According to r²SCAN, W$_{2}$S$_{5}$O (C2/m, #12) (remark: doubtful: the cell and its end members may not have kept one structure) has an energy relative to the composition-weighted average of WO$_{3}$ and WS$_{3}$ in their P4/nmm forms of 13.70 meV/atom.